- V_O near the SiO2/4H-SiC(1-100) interface, 1.3 Å into the amorphous SiO2 from interface 1, at a site bonded to 2 Si: HSE06 (remark: one site in one model; one charge is only metastable; its rebonding leaves an atom further out short of a bond; not converged with the cell's size; this method missed its lab check) thermodynamic transition level ε(+2/0) relative to the 4H-SiC valence band maximum -0.22 eV, EC − ε(+2/0) of 4H-SiC 3.36 eV, E(+2/0) − EV, with EV of amorphous SiO2 1.96 eV, energy from the +2/0 transition level up to the amorphous SiO2 CBM 5.51 eV